First-principles data

With r2SCAN+rVV10 with HSE06 band edges, we obtain for LaInO3 (001)/SrN6 (011) a VBO (LaInO3 relative to SrN6) of 0.114 eV and a CBO (LaInO3 relative to SrN6) of -0.451 eV.
With r2SCAN+rVV10 with HSE06 band edges, we obtain for MgF2 (110)/Zn2SnO4 (001) [spinel (100)] a VBO (MgF2 relative to Zn2SnO4) of -3.27 eV and a CBO (MgF2 relative to Zn2SnO4) of 3.54 eV.
Calculations on I-42d CuInTe2(103) on R-3m CuInO2(11-20) with r2SCAN+rVV10 with HSE06 band edges yield a VBO (CuInTe2 relative to CuInO2) of 0.595 eV and a CBO (CuInTe2 relative to CuInO2) of -0.260 eV.
With r2SCAN+rVV10 with HSE06 band edges, we obtain for R3c LiTaO3(11-20) on P21/m ZrSe3(001) a VBO (LiTaO3 relative to ZrSe3) of -2.12 eV and a CBO (LiTaO3 relative to ZrSe3) of 2.18 eV.
Calculations on BaO (100)/AlSb (100) with r2SCAN+rVV10 with HSE06 band edges yield a VBO (BaO relative to AlSb) of -2.51 eV and a CBO (BaO relative to AlSb) of -0.838 eV.
With r2SCAN+rVV10 with HSE06 band edges, we obtain for P4/nmm BiOCl(001) on Fd-3m Si(100) a VBO (BiOCl relative to Si) of -3.50 eV and a CBO (BiOCl relative to Si) of -1.25 eV.
With r2SCAN+rVV10 with HSE06 band edges, we obtain for Cs2PbCl6 (111)/CaCrO4 (100) a VBO (Cs2PbCl6 relative to CaCrO4) of -0.0818 eV and a CBO (Cs2PbCl6 relative to CaCrO4) of -1.22 eV.
Calculations on BaCl2 (001)/rhombohedral Al2O3 (01-12) with r2SCAN+rVV10 with HSE06 band edges yield a VBO (BaCl2 relative to Al2O3) of 0.697 eV and a CBO (BaCl2 relative to Al2O3) of -1.25 eV.
Calculations on SrTiO3 (110)/PbTe (110) with r2SCAN+rVV10 with HSE06 band edges yield a VBO (SrTiO3 relative to PbTe) of -2.82 eV and a CBO (SrTiO3 relative to PbTe) of 0.134 eV.
Calculations on InGaO3 (11-20)/Sr2Ta2O7 (010) with r2SCAN+rVV10 with HSE06 band edges yield a VBO (InGaO3 relative to Sr2Ta2O7) of 0.461 eV and a CBO (InGaO3 relative to Sr2Ta2O7) of -0.599 eV.
Calculations on Fd-3m La2Zr2O7(110) on P-3m1 SrMg2As2(0001) with r2SCAN+rVV10 with HSE06 band edges yield a VBO (La2Zr2O7 relative to SrMg2As2) of -3.45 eV and a CBO (La2Zr2O7 relative to SrMg2As2) of 0.241 eV.
With r2SCAN+rVV10 with HSE06 band edges, we obtain for P2/c LuTaO4(11-1) on Immm Rb2PtS2(011) a VBO (LuTaO4 relative to Rb2PtS2) of -3.61 eV and a CBO (LuTaO4 relative to Rb2PtS2) of -0.312 eV.
Calculations on Pa-3 PtP2(100) on I4mm Pb2ZrTiO6(110) [perovskite (100)] with r2SCAN+rVV10 with HSE06 band edges yield a VBO (PtP2 relative to Pb2ZrTiO6) of 1.93 eV.
With r2SCAN+rVV10 with HSE06 band edges, we obtain for Fm-3m NaI(110) on C2/m Sc2Si2O7(010) a VBO (NaI relative to Sc2Si2O7) of 2.13 eV and a CBO (NaI relative to Sc2Si2O7) of 0.213 eV.
Calculations on RbCaF3 (100)/MgH2 (100) with r2SCAN+rVV10 with HSE06 band edges yield a VBO (RbCaF3 relative to MgH2) of -3.55 eV and a CBO (RbCaF3 relative to MgH2) of 0.290 eV.
Calculations on monoclinic Al2O3 (100)/UO3 (100) with r2SCAN+rVV10 with HSE06 band edges yield a VBO (Al2O3 relative to UO3) of 0.593 eV and a CBO (Al2O3 relative to UO3) of 4.89 eV.